Calculated properties

Crystal, Space group, System, Method, Remark, Result, expt.
C₅Si₃Ti₂, R3m, -0.8% uniaxial strain along [1-100], DFT (r2SCAN), -, cell volume per atom 11.4 Å3/atom, -
InN₃Sc₂, I4/mmm, -2.25% uniaxial strain along [001], DFT (LDA), -, strain energy 5.874 meV/atom; uniaxial stress (tension positive) -7.582 GPa, -
As₅Ga₈Sb₃, Cm, "+1.5% uniaxial strain along [001], other dimensions held", DFT (PBE), -, strain energy 1.708 meV/atom; uniaxial stress (tension positive) 1.511 GPa, -
Mo₄SSe₇, Cm, +1.6% uniaxial strain along [010], GFN1-xTB (tight binding), doubtful: it relaxed to a cell whose proportions differ from the given one's by over 8%, cell volume per atom 20.2 Å3/atom, -
rock salt zirconium nitride, -, -, DFT (PBE), -, DOS near E_F (about ±0.2 eV) 0.336 states/eV per atom; average v_F 10.12 10⁵ m/s, -
GeHfO₈Si₂, I4̄m2, on the lattice of HfSnSi2O8, DFT (PBE), -, electron band mass 0.33 mₑ, -
BaSrZr2O6, P4/mmm, +2.4% biaxial strain in the (001) plane, DFT (r2SCAN), -, electron band mass 0.53 mₑ, -
InGaZnO₄ (IGZO), R3m, -1.5% uniaxial strain along [0001], DFT (LDA), -, calculated E_gap 1.37 eV, unstrained InGaZnO4 (phase not stated): band gap 3.4 eV